Simulation summary

FeNi2ZnAl2 (space group Pm), +2% uniaxial strain along [001], other dimensions held by GGA-PBE -> mean distance to the nearest neighbour 2.482 Å, shortest distance from Al to its first shell of neighbours 2.442 Å, longest distance from Al to its first shell of neighbours 2.983 Å
ScSb (space group Fm-3m), on the lattice of ScBi by GGA-PBE -> mean distance to the nearest neighbour 3.014 Å, mean distance from the Sb site to its 6 nearest neighbours 3.014 Å
WMoTe4, ultrathin sheet by GGA-PBE -> mean distance to the nearest neighbour 2.731 Å, height between the outermost atoms 3.618 Å, lattice constant a 3.547 Å, lattice constant b 6.146 Å, mean distance from the Te site to its 3 nearest neighbours 2.733 Å
V2MoS6, sheet, on the lattice of W2MoS6 by GGA-PBEsol -> mean distance to the nearest neighbour 2.331 Å, height between the outermost atoms 3.101 Å, mean distance from the V site to its 6 nearest neighbours 2.332 Å
GaAlB2N4 (space group Cm), +2.4% biaxial strain in the (001) plane, other dimensions held by GGA-PBEsol -> mean distance to the nearest neighbour 1.689 Å, shortest distance from N to its first shell of neighbours 1.522 Å, longest distance from N to its first shell of neighbours 1.867 Å
TaWS2Se2 (space group P3m1), +1% biaxial strain in the (0001) plane, other dimensions held by r²SCAN+D3(BJ) -> mean distance to the nearest neighbour 2.497 Å, shortest distance from Se to its first shell of neighbours 2.547 Å, longest distance from Se to its first shell of neighbours 2.584 Å
InGaSSe, ultrathin sheet, +1.5% biaxial strain in its plane by LDA -> mean distance to the nearest neighbour 2.486 Å, height between the outermost atoms 4.915 Å, shortest distance from In to its first shell of neighbours 2.571 Å, longest distance from In to its first shell of neighbours 2.576 Å
MnHg2Ga2 (space group Fmmm), on the lattice of MnHg2Sn2 by GGA-PBEsol -> mean distance to the nearest neighbour 2.613 Å, mean distance from the Ga site to its 2 nearest neighbours 2.549 Å
TiTaNbC3 (space group Pm), +1.5% shear strain between [001] and [100] by r²SCAN -> mean distance to the nearest neighbour 2.196 Å, shortest distance from Ti to its first shell of neighbours 2.183 Å, longest distance from Ti to its first shell of neighbours 2.241 Å
layered perovskite Sr2MoO4 (space group I4/mmm), +2.25% shear strain between [001] and [100] by GGA-PBEsol -> mean distance to the nearest neighbour 2.119 Å, shortest distance from Mo to its first shell of neighbours 1.939 Å, longest distance from Mo to its first shell of neighbours 2.099 Å
Cs2LiLaCl6 (space group Fm-3m), on the lattice of Cs2LiYCl6 by GGA-PBEsol -> mean distance to the nearest neighbour 2.730 Å, mean distance from the La site to its 6 nearest neighbours 2.712 Å
CrNbTe4, ultrathin sheet, +4% biaxial strain in its plane by GGA-PBE -> mean distance to the nearest neighbour 2.759 Å, height between the outermost atoms 3.460 Å, shortest distance from Cr to its first shell of neighbours 2.748 Å, longest distance from Cr to its first shell of neighbours 2.749 Å